First-principles data

Task: estimate the r2SCAN ΔSCF result for a Ga atom (with a share of the trapped electrons; neighbours O at 1.88, 1.89 and 1.98 Å; nearest metal Ga at 2.54 Å; 4.27 Å from the defect) at an O vacancy holding one H (charge -1; as H on metal; the missing O was bonded to 2 In and 2 Ga; nearest metals Ga at 1.7 Å, Ga at 1.9 Å, In at 2.9 Å, In at 3.4 Å and In at 3.4 Å) in amorphous multicomponent oxide with In, Ga and Zn cations in a mole ratio of 3:2:1 (remark: not checked against measurements; a learned potential made the glass; it may ionize in a larger cell; metals trap two of the electrons, and in HSE06 such forms are almost never as stable as charge +1; includes a lasting rearrangement of the glass; without the cell's charged background, about 0.2 eV higher per unit of positive charge).
Answer: ΔE_B(Ga 2p) with respect to the pristine-film Ga average -0.57 eV

Task: estimate the LAK ΔSCF on r2SCAN geometries result for a metal with a share of the trapped electrons at interstitial H (charge -1; with two electrons trapped on metals) in low-density a-InGaZnO₄ (ρ = 4.75 g/cm³) (remark: not checked against measurements; a learned potential made the glass; without the cell's charged background, about 0.2 eV higher per unit of positive charge; some sites may ionize in a larger cell; some sites aren't minima in HSE06; most sites include a lasting rearrangement of the glass; most sites are probably less stable than at charge +1).
Answer: Ga 2p BE shift vs. the defect-free film's Ga mean (average of 6 Ga sites) -0.80 eV, lowest Ga 2p chemical shift from the mean gallium binding energy in the defect-free film (6 sites where the atom is gallium) -1.07 eV and shift in Ga 2p core-electron binding energy (ΔCEBE) from the Ga average of the film without defects, maximum of 6 gallium sites -0.55 eV

Q: What does r2SCAN ΔSCF give for a Ga atom (with a share of the trapped electrons; neighbours O at 1.88, 1.90 and 1.92 Å; nearest metal In at 2.60 Å; 2.47 Å from the defect) at interstitial H (charge -1; as a hydroxyl; nearest metals Ga at 2.5 Å, Ga at 2.6 Å, In at 2.8 Å, In at 3.0 Å and In at 3.1 Å) in amorphous In-Ga mixed oxide with a molar In-to-Ga ratio of 1:2 (remark: not checked against measurements; a learned potential made the glass; metals trap two of the electrons, and in HSE06 such forms are almost never as stable as charge +1; includes a lasting rearrangement of the glass; without the cell's charged background, about 0.2 eV higher per unit of positive charge)?
A: The ΔE_B(Ga 2p) with respect to the pristine-film Ga average is -0.01 eV.

Q: What does LAK ΔSCF on r2SCAN geometries give for a Ga atom (with a share of the trapped electrons; neighbours O at 1.87, 1.88 and 1.91 Å; nearest metal Ga at 2.43 Å; 2.99 Å from the defect) at interstitial H (charge -1; as a hydroxyl; nearest metals Ga at 2.4 Å, Ga at 2.5 Å, Ga at 2.8 Å, Ga at 3.0 Å and Ga at 3.2 Å) in amorphous Ga-Zn mixed oxide with a molar Ga-to-Zn ratio of 5:1 (remark: not checked against measurements; a learned potential made the glass; metals trap two of the electrons; includes a lasting rearrangement of the glass; without the cell's charged background, about 0.2 eV higher per unit of positive charge)?
A: The ΔE_B(Ga 2p) with respect to the pristine-film Ga average is -1.17 eV.

Task: estimate the LAK ΔSCF on r2SCAN geometries result for the nearest metal to an H on metal at interstitial H (charge -1) in amorphous In-Ga oxide (In:Ga = 1:5) (remark: not checked against measurements; a learned potential made the glass; without the cell's charged background, about 0.2 eV higher per unit of positive charge; some sites include a lasting rearrangement of the glass; most sites probably have a lower form).
Answer: Ga 2p BE shift vs. the defect-free film's Ga mean (average of 29 Ga sites) -0.30 eV, lowest Ga 2p chemical shift from the mean gallium binding energy in the defect-free film (29 sites where the atom is gallium) -0.65 eV, shift in Ga 2p core-electron binding energy (ΔCEBE) from the Ga average of the film without defects, maximum of 29 gallium sites 0.24 eV, mean Ga 2p binding-energy shift of the 14 sites coordinated by 3 O and 1 H, referenced to the mean for Ga in the defect-free film -0.26 eV, mean Ga 2p binding-energy shift of the 11 sites coordinated by 4 O and 1 H, referenced to the mean for Ga in the defect-free film -0.35 eV and mean Ga 2p binding-energy shift of the 4 sites coordinated by 5 O and 1 H, referenced to the mean for Ga in the defect-free film -0.32 eV

Q: What does r2SCAN ΔSCF give for a Ga atom (neighbours O at 1.87, 1.91, 1.93, 2.09 and 2.10 Å; nearest metal Ga at 2.95 Å) in amorphous In-Ga mixed oxide with a molar In-to-Ga ratio of 2:1 (defect-free, melt-quenched sample 4) (remark: not checked against measurements; a learned potential made the glass)?
A: The ΔE_B(Ga 2p) with respect to the pristine-film Ga average is 0.47 eV.